Formula; Symmetry; Functional; Inversion energy by r2SCAN (negative if inverted) [eV]
K3Au3Bi2; R-3m, #166; r2SCAN with spin-orbit coupling; 0.55
CaBi2Te2S2; R-3m, #166; r2SCAN with spin-orbit coupling; 0.23